{"formula": "hydroxylated monoclinic HfO2(-111), with 2.3 terminal OH and 2.3 bridging OH per nm²", "case": "O atom (in H2O2Zr; bonded to H and Zr) of the adsorbed product of the step O-H* + O-Zr(OH)3* → (O)2Zr(OH)2* + H2O (earlier: ZrCl4 binds at O-H and loses Cl as HCl, then H2O replaces the grafted group's Cl with OH, releasing HCl (three times)), coverage 0.76 per nm²", "xc": "HSE06 ΔSCF on r2SCAN+rVV10 geometries", "remark": "its lab check passed, but had no case like this; the product may have lower forms", "core-level O 1s binding energy (from the vacuum level of the adsorbate-free surface, calibrated to one measured line) [eV]": 537.04, "core-level O 1s binding-energy shift (relative to the substrate's own line) [eV]": 1.85}
{"formula": "hydrolysis of the Si–O bond in the SiO₂ cluster model Si(OH)₂F-OSi(OH)₃ by H2O in aqueous solution", "case": "2 additional explicit water molecules, pure water, associative mechanism", "xc": "LC-ωPBE-D3(BJ)/SMD//B3LYP-D4", "remark": "this method missed its lab check", "Gibbs energy of the reactant complex relative to the separated reactants (25 °C) [kJ/mol]": 6.5, "Gibbs energy of the first transition state relative to the separated reactants (Si-O forms, 25 °C) [kJ/mol]": 34.5, "Gibbs energy of the first intermediate relative to the separated reactants (adduct, 25 °C) [kJ/mol]": 31.6, "Gibbs energy of the second intermediate relative to the separated reactants (adduct, 25 °C) [kJ/mol]": 58.7, "Gibbs energy of the third intermediate relative to the separated reactants (adduct, 25 °C) [kJ/mol]": 50.0, "Gibbs energy of the fourth transition state relative to the separated reactants (Si-O breaks, 25 °C) [kJ/mol]": 53.5}
{"formula": "BBr₂NH₂ + NH₃ → BBr(NH₂)₂ + HBr protolysis transition state in the gas phase", "case": "via the spin-singlet route", "xc": "ωB97X-D3(BJ)", "magnitude of the imaginary frequency [cm-1]": 221, "total Hirshfeld charge on the first reactant's atoms [e]": -0.36}
{"formula": "amorphous Ga₂O₃", "case": "Ga atom (bonded to 4 O; 3.94 Å from the defect) at interstitial H (charge -1; as a hydroxyl; nearest metals Ga at 2.4 Å, Ga at 2.5 Å, Ga at 2.7 Å, Ga at 2.9 Å and Ga at 3.2 Å)", "xc": "HSE06 on r2SCAN geometries", "remark": "such values missed their lab check; a learned potential made the glass; metals trap two of the electrons; includes a lasting rearrangement of the glass", "quadrupole coupling C_Q of ⁷¹Ga [MHz]": 28.5}
{"formula": "the reaction Ir(CH2CHCHCH2)(Cp)* → Ir(Cp)* + CH2CHCHCH2* on Ir(211) precovered with 7.7 NH per nm²", "case": "1.82 nm² cell", "xc": "harmonic transition-state theory on optB88-vdW//rev-vdW-DF2", "remark": "the same calculation in rev-vdW-DF2 missed its lab check on clean surfaces' barriers; the barrier may be too high, as the path starts above the reactants' lowest state; may be too fast, as any rise to the separated fragments isn't counted", "log10 of the forward rate constant in s⁻¹ (200 °C)": 9.9, "log10 of the forward rate constant in s⁻¹ (300 °C)": 10.4, "log10 of the forward rate constant in s⁻¹ (400 °C)": 10.7}
{"formula": "amorphous ternary oxide containing indium and gallium in a mole ratio of 2 to 1", "case": "O atom (bonded to 4 In; 2.38 Å from the defect) at an O vacancy (charge +2; the missing O was bonded to 4 In; nearest metals In at 2.2 Å, In at 2.3 Å, In at 2.3 Å, In at 2.5 Å and In at 3.6 Å)", "xc": "r2SCAN meta-GGA", "remark": "not checked against measurements; a learned potential made the glass; without the cell's charged background, about 0.2 eV higher per unit of positive charge; with the core hole its sign may differ", "initial-state O 1s binding-energy shift (relative to its element's mean in the defect-free film) [eV]": 0.58, "initial-state O 1s binding-energy shift (relative to the same atom without the defect) [eV]": 0.46}
{"formula": "4H-SiC", "case": "Ge dopant on a Si site neighboring an O dopant on a C site, 4H polytype, charge +2, on the C site with 4 Si at 1.88 to 1.90 Å and the Si site with 4 C at 1.89 to 1.90 Å, atom: O with 3 Si at 1.94 Å and 1 Ge at 2.24 Å, part of the defect", "xc": "r2SCAN meta-GGA", "Bader charge of O (ground state) [e]": -1.61}
{"formula": "dissociation of adsorbed Al(CH₃)₂Cl into adsorbed Al(CH₃)Cl and CH₃ on mixed Al/Ir-terminated IrAl(110) precovered with 3.9 aluminum atoms per nm²", "case": "simulation cell of 1.02 nm² in the surface plane", "xc": "optB88-vdW//rev-vdW-DF2", "remark": "the same calculation in rev-vdW-DF2 missed its lab check on clean surfaces' barriers; the saddle is mainly another motion than the bond's breaking; the clean surface's value is doubtful; further bonds break past the saddle", "energy of the transition state less that on the clean surface, both relative to the gas [eV]": 0.57}
{"formula": "oxygen vacancy in 3:1:2 amorphous In-Hf-Zn oxide (In:Hf:Zn cation ratio)", "case": "site-averaged, Fermi level at the conduction band minimum (n-type limit), ½O₂ reference", "xc": "HSE06 (relaxed in HSE06)", "remark": "a learned potential made the glass; not checked against measurements; some of its traps are shallow in r2SCAN, and may ionise in a larger cell; at some sites another trap is over 1 eV lower", "formation energy (charge 0) [eV]": 3.72}
{"formula": "gaseous AuCl(N2)", "case": "name: chloro(dinitrogen)gold", "xc": "binary-encounter-Bethe (BEB) theory on G0W0 levels//ωB97X-D3(BJ)", "remark": "not checked against measurements", "electron-impact ionization rate coefficient (Maxwellian electrons, kT = 2 eV) [m³/s]": 3.4e-16, "electron-impact ionization rate coefficient (Maxwellian electrons, kT = 3 eV) [m³/s]": 2.8e-15, "electron-impact ionization rate coefficient (Maxwellian electrons, kT = 5 eV) [m³/s]": 1.8e-14, "electron-impact ionization rate coefficient (Maxwellian electrons, kT = 10 eV) [m³/s]": 9e-14}
{"formula": "solution-phase reaction [WO₃(OH)]⁻ + C₉H₇NO ⇌ [WO₂(C₉H₆NO)(OH)₂]⁻ in water", "case": "ligand, in any protonation state: 8-hydroxyquinolinate", "xc": "ωB97M-V/SMD//B3LYP-D4 with no outer waters", "remark": "not checked against measurements, and ωB97M-V/SMD's mean absolute error on binding constants is 9.3 log units", "log10 of the equilibrium constant at 25 °C": 3.1, "standard Gibbs energy of reaction at 25 °C [kJ/mol]": -17.6}
{"formula": "vacant As site near the interface of Al₂O₃ with As-terminated In₀.₅Ga₀.₅As(001)", "case": "1.1 Å into the In0.5Ga0.5As from interface 1, the upper As-terminated (001) face of In0.5Ga0.5As against Al2O3, at a site bonded to 1 Al + 1 Ga + 1 In", "xc": "HSE06 hybrid DFT", "remark": "one site in one model; one charge is only metastable; not converged with the cell's size; this method missed its lab check; includes rebonding", "vertical level above valence band of In0.5Ga0.5As (charge +2 to +1) [eV]": 0.96, "relaxation energy after the vertical transition (charge +2 to +1) [eV]": 1.16, "mass-weighted displacement ΔQ between the charge states (+2/+1) [amu^½ Å]": 17.6}